DFT results

We ran LAK on r2SCAN geometries on an O atom (neighbours Ga at 1.87 Å (which has 4 O), Ga at 1.91 Å (4 O), Zn at 1.94 Å (4 O); 2.72 Å from the defect) at an O vacancy holding one H (charge 0; as H on metal; the missing O was bonded to 2 Ga and 1 Zn; nearest metals Ga at 1.6 Å, Zn at 1.8 Å, Ga at 3.0 Å, Zn at 3.3 Å and Ga at 3.4 Å) in amorphous oxide of Ga and Zn in the atomic ratio 2:1 (remark: a learned potential made the glass; this form is never the stable one in HSE06) and found that its net s spin on the atom (in its PAW sphere) is 0.013 electrons and its net p spin on the atom (in its PAW sphere) is 0.075 electrons.
We ran LAK on r2SCAN geometries on a Ga atom (neighbours O at 1.85, 1.91, 1.99 and 2.07 Å; nearest metal Ga at 2.63 Å; 1.87 Å from the defect) with the most spin in its sphere at an O vacancy holding one H (charge 0; as H on metal; the missing O was bonded to 3 Ga; nearest metals Ga at 1.6 Å, Ga at 1.9 Å, Ga at 2.3 Å, In at 3.3 Å and In at 3.7 Å) in amorphous oxide of In and Ga in the atomic ratio 1:2 (remark: a learned potential made the glass; it may ionize in a larger cell; this form is never the stable one in HSE06) and found that its net s spin on the atom (in its PAW sphere) is 0.095 electrons, its net p spin on the atom (in its PAW sphere) is 0.082 electrons and its net d spin on the atom (in its PAW sphere) is 0.011 electrons.
When a Ga atom (neighbours O at 1.85, 1.86 and 1.88 Å; nearest metal Zn at 2.89 Å; 1.75 Å from the defect) with the most spin in its sphere at an O vacancy with one H 2.4 Å away (charge 0; as H on metal; the missing O was bonded to 1 Ga and 3 Zn; the metals nearest to the vacant site are Ga at 1.7 Å, Zn at 2.1 Å, Zn at 2.1 Å, Zn at 2.5 Å and Ga at 3.2 Å) in amorphous oxide of Ga and Zn in the atomic ratio 1:5 is calculated with LAK on r2SCAN geometries (remark: a learned potential made the glass; this form is never the stable one in HSE06), the net s spin on the atom (in its PAW sphere) is 0.116 electrons, the net p spin on the atom (in its PAW sphere) is 0.115 electrons and the net d spin on the atom (in its PAW sphere) is 0.002 electrons.
When an In atom (neighbours O at 2.09, 2.12 and 2.17 Å; H at 1.91 Å; nearest metal Ga at 3.17 Å; 1.71 Å from the defect) with the most spin in its sphere at an O vacancy holding one H (charge 0; as H on metal; the missing O was bonded to 2 In and 1 Ga; nearest metals In at 1.7 Å, Ga at 2.0 Å, In at 2.2 Å, Zn at 3.8 Å and In at 3.9 Å) in amorphous phase of In-Ga-Zn-O with 2:1:1 cation stoichiometry is calculated with LAK on r2SCAN geometries (remark: a learned potential made the glass; it may ionize in a larger cell; this form is never the stable one in HSE06), the net s spin on the atom (in its PAW sphere) is 0.075 electrons, the net p spin on the atom (in its PAW sphere) is 0.054 electrons and the net d spin on the atom (in its PAW sphere) is 0.009 electrons.
When a Zn atom (neighbours O at 1.87, 1.93 and 1.95 Å; nearest metal Zn at 2.69 Å; 4.74 Å from the defect) at an O vacancy holding one H (charge 0; as H on metal; the missing O was bonded to 1 In and 2 Zn; nearest metals Zn at 1.8 Å, Zn at 1.9 Å, In at 2.7 Å, Zn at 3.2 Å and Zn at 3.7 Å) in amorphous oxide of In and Zn in the atomic ratio 1:1 is calculated with LAK on r2SCAN geometries (remark: a learned potential made the glass; this form is never the stable one in HSE06), the net s spin on the atom (in its PAW sphere) is -0.001 electrons, the net p spin on the atom (in its PAW sphere) is 0.014 electrons and the net d spin on the atom (in its PAW sphere) is 0.021 electrons.
We ran LAK on r2SCAN geometries on a Zn atom (neighbours O at 1.90, 1.92 and 2.01 Å; nearest metal In at 2.95 Å; 1.65 Å from the defect) with the most spin in its sphere at an O vacancy with one H 3.5 Å away (charge 0; as H on metal; the missing O was bonded to 1 In, 1 Ga and 2 Zn; the metals nearest to the vacant site are Zn at 1.6 Å, Ga at 2.1 Å, Zn at 2.2 Å, Zn at 2.2 Å and Zn at 3.6 Å) in InGaZnO4 in the amorphous phase (remark: a learned potential made the glass; this form is never the stable one in HSE06) and found that its net s spin on the atom (in its PAW sphere) is 0.028 electrons, its net p spin on the atom (in its PAW sphere) is 0.040 electrons and its net d spin on the atom (in its PAW sphere) is 0.008 electrons.
We ran HSE06 on r2SCAN geometries on a Zn atom (neighbours O at 1.93, 1.93 and 2.08 Å; nearest metal Zn at 2.47 Å; 2.16 Å from the defect) with the most spin in its sphere at an O vacancy holding one H (charge 0; as H on metal; the missing O was bonded to 1 In and 3 Zn; nearest metals Zn at 1.7 Å, Zn at 2.0 Å, Zn at 2.2 Å, In at 2.7 Å and Zn at 3.2 Å) in amorphous oxide of In and Zn in the atomic ratio 1:5 (remark: a learned potential made the glass) and found that its net s spin on the atom (in its PAW sphere) is 0.076 electrons, its net p spin on the atom (in its PAW sphere) is 0.074 electrons and its net d spin on the atom (in its PAW sphere) is -0.001 electrons.
When an O atom (neighbours Ga at 1.87 Å (which has 3 O), Ga at 1.88 Å (4 O), Zn at 1.90 Å (3 O); 2.89 Å from the defect) at an O vacancy holding one H (charge 0; as H on metal; the missing O was bonded to 2 Ga and 2 Zn; nearest metals Zn at 1.8 Å, Ga at 2.1 Å, Zn at 2.6 Å, Ga at 2.8 Å and Zn at 3.1 Å) in amorphous oxide of Ga and Zn in the atomic ratio 1:1 is calculated with DFT (r2SCAN) (remark: a learned potential made the glass; it may ionize in a larger cell; this form is never the stable one in HSE06), the net s spin on the atom (in its PAW sphere) is 0.015 electrons and the net p spin on the atom (in its PAW sphere) is 0.026 electrons.
When a Ga atom (neighbours O at 1.84, 1.89, 1.92, 2.06 and 2.09 Å; nearest metal Ga at 2.88 Å; 2.98 Å from the defect) at an O vacancy (charge +1; the missing O was bonded to 4 Ga; nearest metals Ga at 1.8 Å, Ga at 2.0 Å, Ga at 2.2 Å, Ga at 2.4 Å and Ga at 3.0 Å) in amorphous Ga-Zn oxide (Ga:Zn = 5:1) is calculated with HSE06 on r2SCAN geometries (remark: a learned potential made the glass; this form is never the stable one in HSE06), the net s spin on the atom (in its PAW sphere) is 0.006 electrons, the net p spin on the atom (in its PAW sphere) is 0.005 electrons and the net d spin on the atom (in its PAW sphere) is 0.001 electrons.
When a Zn atom (neighbours O at 2.05, 2.09, 2.09 and 2.21 Å; H at 1.89 Å; nearest metal Ga at 2.90 Å; 1.7 Å from the defect) at an O vacancy holding one H (charge 0; as H on metal; the missing O was bonded to 1 Ga and 2 Zn; nearest metals Zn at 1.7 Å, Ga at 1.8 Å, Zn at 2.1 Å, Zn at 3.1 Å and Zn at 3.2 Å) in amorphous In-Ga-Zn oxide (In:Ga:Zn = 1:1:4) is calculated with LAK on r2SCAN geometries (remark: a learned potential made the glass; it may ionize in a larger cell; this form is never the stable one in HSE06), the net s spin on the atom (in its PAW sphere) is 0.004 electrons, the net p spin on the atom (in its PAW sphere) is 0.011 electrons and the net d spin on the atom (in its PAW sphere) is 0.018 electrons.
When an H atom (neighbours Ga at 1.62 Å (which has 4 O), In at 2.07 Å (6 O); nearest O at 2.35 and 2.58 Å) at an O vacancy with one H 3.4 Å away (charge 0; as H on metal; the missing O was bonded to 2 In and 2 Ga; the metals nearest to the vacant site are In at 2.2 Å, In at 2.3 Å, Zn at 2.4 Å, In at 2.7 Å and Ga at 3.2 Å) in amorphous In-Ga-Zn oxide (In:Ga:Zn = 2:3:1) is calculated with DFT (r2SCAN) (remark: a learned potential made the glass; this form is never the stable one in HSE06), the net s spin on the atom (in its PAW sphere) is 0.001 electrons.
When a Ga atom (neighbours O at 1.85, 1.89, 1.90, 1.91 and 2.12 Å; nearest metal Ga at 2.85 Å; 4.37 Å from the defect) at an O vacancy holding one H (charge 0; as H on metal; the missing O was bonded to 3 Ga; nearest metals Ga at 1.5 Å, Ga at 1.7 Å, Ga at 2.7 Å, Ga at 2.8 Å and Ga at 3.4 Å) in Ga2O3 in the amorphous phase is calculated with DFT (r2SCAN) (remark: a learned potential made the glass; this form is never the stable one in HSE06), the net s spin on the atom (in its PAW sphere) is 0.003 electrons, the net p spin on the atom (in its PAW sphere) is 0.004 electrons and the net d spin on the atom (in its PAW sphere) is 0.001 electrons.
When an O atom (neighbours In at 2.14 Å (which has 5 O), In at 2.23 Å (6 O), In at 2.30 Å (6 O), In at 2.33 Å (4 O); 2.84 Å from the defect) at an O vacancy with one H 3.3 Å away (charge 0; as H on metal; the missing O was bonded to 1 In and 2 Zn; the metals nearest to the vacant site are In at 2.0 Å, In at 2.0 Å, In at 2.6 Å, In at 2.7 Å and In at 3.8 Å) in amorphous oxide of In and Zn in the atomic ratio 2:1 is calculated with HSE06 on r2SCAN geometries (remark: a learned potential made the glass; it may ionize in a larger cell; this form is never the stable one in HSE06), the net s spin on the atom (in its PAW sphere) is 0.006 electrons and the net p spin on the atom (in its PAW sphere) is 0.045 electrons.
We ran LAK on r2SCAN geometries on an O atom (neighbours Ga at 1.82 Å (which has 4 O), Zn at 1.93 Å (4 O), In at 2.17 Å (4 O); 3.04 Å from the defect) at an O vacancy holding one H (charge 0; as H on metal; the missing O was bonded to 1 In and 2 Zn; nearest metals Zn at 1.7 Å, Zn at 2.0 Å, In at 2.3 Å, Zn at 3.0 Å and Zn at 3.1 Å) in amorphous phase of In-Ga-Zn-O with 1:1:2 cation stoichiometry (remark: a learned potential made the glass; this form is never the stable one in HSE06) and found that its net s spin on the atom (in its PAW sphere) is 0.011 electrons and its net p spin on the atom (in its PAW sphere) is 0.106 electrons.